Calculated properties

Compound	Space group	Theory	Result
tetragonal Ac2LiPt4Si3	P-4m2, No. 115	DFT (r2SCAN)	nearest neighbours (Pt–Si) 2.47 Å; nearest neighbours (Li–Pt) 2.54 Å; nearest neighbours (Ac–Pt) 3.29 Å
α-Ta5Si3	I4/mcm	DFT (r2SCAN)	nearest neighbours (Si–Si) 2.55 Å; nearest neighbours (Ta–Ta) 2.55 Å; nearest neighbours (Ta–Si) 2.64 Å
tetragonal Hf4Ir5Mg	P4/mmm, No. 123	DFT (r2SCAN)	nearest neighbours (Hf–Ir) 2.75 Å; nearest neighbours (Mg–Ir) 2.81 Å
monoclinic Ca2O8Ta2V	C2/c, No. 15	r2SCAN+U	nearest neighbours (Ta–O) 1.86 Å; nearest neighbours (V–O) 2.14 Å; nearest neighbours (Ca–O) 2.20 Å